Simulation summary

RPBE on rescaled r2SCAN geometries gives vacancy-trapped iodine in Ir (Fm-3m) (vacancies in thermal equilibrium, I2 partial pressure of 1 bar, neglecting compound formation) (remark: not checked against measurements) a base-10 logarithm of the solid solubility of iodine at 100 °C in atoms per matrix atom of -68.5, a base-10 logarithm of the solid solubility of iodine at 400 °C in atoms per matrix atom of -39.9 and a base-10 logarithm of the solid solubility of iodine at 800 °C in atoms per matrix atom of -26.6.
RPBE on rescaled r2SCAN geometries gives vacancy-trapped iodine in Cu (Fm-3m) (vacancies in thermal equilibrium, HI and H2 partial pressures of 1 bar each, neglecting compound formation) (remark: not checked against measurements) a base-10 logarithm of the solid solubility of iodine at 100 °C in atoms per matrix atom of -44.6, a base-10 logarithm of the solid solubility of iodine at 400 °C in atoms per matrix atom of -27.0 and a base-10 logarithm of the solid solubility of iodine at 800 °C in atoms per matrix atom of -18.7.